{"formula": "trigonal Ge2MgTe2 (10-12) surface", "sg": "P-3m1", "xc": "r²SCAN+rVV10", "surface energy per unit area [J m⁻²]": 0.5}